DFT results

r2SCAN shifted to the HSE06 gap gives Ag3S4V (C2/c, No. 15) a refractive index at long wavelengths of 2.98, an electronic permittivity of 8.86, a refractive index at 589 nm of 3.63, a birefringence at long wavelengths of 0.154, a birefringence at 589 nm of 0.748 and an onset of direct absorption at 1 per μm of 1.67 eV.

r2SCAN+U shifted to the HSE06 gap predicts that Cs2UBr5F (Cm) has a refractive index at long wavelengths of 1.70, an electronic permittivity of 2.90, a refractive index at 589 nm of 1.73, a birefringence at long wavelengths of 0.022, a birefringence at 589 nm of 0.023 and a Abbe number of 31.

r2SCAN shifted to the HSE06 gap gives Cs3F9Ga2 (P63/mmc, No. 194) a refractive index at long wavelengths of 1.48, an electronic permittivity of 2.21, a refractive index at 589 nm of 1.49, a birefringence at long wavelengths of 0.003, a birefringence at 589 nm of 0.003 and a Abbe number of 92.

r2SCAN+rVV10 shifted to the HSE06 gap gives K2Te2Zn (Ibam, No. 72) a refractive index at long wavelengths of 2.19, an electronic permittivity of 4.81, a refractive index at 589 nm of 2.33, a birefringence at long wavelengths of 0.112, a birefringence at 589 nm of 0.134 and a Abbe number of 11.

r2SCAN shifted to the HSE06 gap gives Li2S6Sc2Zr (C2/m, No. 12) a refractive index at long wavelengths of 2.55, an electronic permittivity of 6.48, a refractive index at 589 nm of 2.77, a birefringence at long wavelengths of 0.235, a birefringence at 589 nm of 0.332 and an onset of direct absorption at 1 per μm of 3.10 eV.

r2SCAN shifted to the HSE06 gap gives BiDy3O7 (Cmcm, No. 63) a refractive index at long wavelengths of 2.06, an electronic permittivity of 4.24, a refractive index at 589 nm of 2.13, a birefringence at long wavelengths of 0.070, a birefringence at 589 nm of 0.079 and a Abbe number of 18.

r2SCAN shifted to the HSE06 gap gives O2Si (P6322, No. 182) a refractive index at long wavelengths of 1.43, an electronic permittivity of 2.05, a refractive index at 589 nm of 1.44, a birefringence at long wavelengths of 0.002, a birefringence at 589 nm of 0.002 and a Abbe number of 90. As measured, O2Si (amorphous, fused quartz) has a refractive index of 1.46 (visible). As measured, O2Si (quartz, P3121) has a size of the birefringence of 0.009 (approximate value). As measured, O2Si (α-quartz, P3121) has an electronic permittivity of 2.4.

r2SCAN shifted to the HSE06 gap predicts that Al5P3S3 (Pmm2, No. 25) has a refractive index at long wavelengths of 2.41, an electronic permittivity of 5.79, a refractive index at 589 nm of 2.52, a birefringence at long wavelengths of 0.009, a birefringence at 589 nm of 0.011 and an onset of direct absorption at 1 per μm of 3.97 eV.

r2SCAN shifted to the HSE06 gap predicts that O14STe4Y2 (P-1, No. 2) has a refractive index at long wavelengths of 1.96, an electronic permittivity of 3.84, a refractive index at 589 nm of 2.00, a birefringence at long wavelengths of 0.106, a birefringence at 589 nm of 0.118 and a Abbe number of 31.

r2SCAN shifted to the HSE06 gap predicts that O7PVZn2 (Cm, No. 8) has a refractive index at long wavelengths of 1.97, an electronic permittivity of 3.90, a refractive index at 589 nm of 2.03, a birefringence at long wavelengths of 0.082, a birefringence at 589 nm of 0.090 and a Abbe number of 22.

r2SCAN+rVV10 shifted to the HSE06 gap gives CaY2Te4 (Cmcm) a refractive index at long wavelengths of 2.81, an electronic permittivity of 7.91, a refractive index at 589 nm of 3.20, a birefringence at long wavelengths of 0.062, a birefringence at 589 nm of 0.139 and an onset of direct absorption at 1 per μm of 1.78 eV.

r2SCAN shifted to the HSE06 gap predicts that chalcopyrite AgGaS2 (I-42d) has a refractive index at long wavelengths of 2.43, an electronic permittivity of 5.90, a refractive index at 589 nm of 2.60, a birefringence at long wavelengths of 0.054, a birefringence at 589 nm of 0.031 and an onset of direct absorption at 1 per μm of 2.39 eV. In experiments on it, the refractive index is 2.32 (chalcopyrite), the electronic permittivity is 5.7 (chalcopyrite) and the size of the birefringence is 0.053 (single crystal, negative (ne < no)).

r2SCAN+rVV10 shifted to the HSE06 gap gives Cl8Pa2Te (C2/m, No. 12) a refractive index at long wavelengths of 2.07, an electronic permittivity of 4.30, a refractive index at 589 nm of 3.15, a birefringence at long wavelengths of 0.463, a birefringence at 589 nm of 2.459 and an onset of direct absorption at 1 per μm of 2.06 eV.

r2SCAN+rVV10 shifted to the HSE06 gap predicts that Ag2CdP2S6 (C2/c) has a refractive index at long wavelengths of 2.49, an electronic permittivity of 6.20, a refractive index at 589 nm of 2.63, a birefringence at long wavelengths of 0.281, a birefringence at 589 nm of 0.331 and a Abbe number of 14.

r2SCAN shifted to the HSE06 gap gives AmB4O8 (C2/c) a refractive index at long wavelengths of 2.18, an electronic permittivity of 4.73, a refractive index at 589 nm of 2.65, a birefringence at long wavelengths of 0.260, a birefringence at 589 nm of 0.839 and an onset of direct absorption at 1 per μm of 1.91 eV.

r2SCAN shifted to the HSE06 gap predicts that Rb4V6O12(TeO6)(TeO3)2 (R-3c) has a refractive index at long wavelengths of 1.91, an electronic permittivity of 3.67, a refractive index at 589 nm of 1.97, a birefringence at long wavelengths of 0.022, a birefringence at 589 nm of 0.022 and a Abbe number of 23.